formula & symmetry & case & theory & remark & isotropic ²⁷Al HFCC [MHz] & ²⁷Al dipolar hyperfine coupling b (A$_∥$ = a$_{iso}$ + 2b) [MHz] \\
\hline
wurtzite aluminum nitride & P6$_3$mc & pair made of a beryllium dopant on an aluminum site and a nitrogen vacancy, charge -1, spin 1/2, about Cs symmetry, nucleus: Al with 3 N at 1.90 to 1.91 Å, with the most spin & r2SCAN on HSE06 geometries & the isotropic part lacks core polarization & 474 & 25.1 \\
alpha-Al2O3 & R-3c & Zr on Al's site next to interstitial H, charge -1, spin 1/2, about C1 symmetry, nucleus: Al with 6 O at 1.82 to 1.98 Å, 3.63 Å from the atom with the most spin & HSE06 & the isotropic part lacks core polarization & 17.8 & 0.85 \\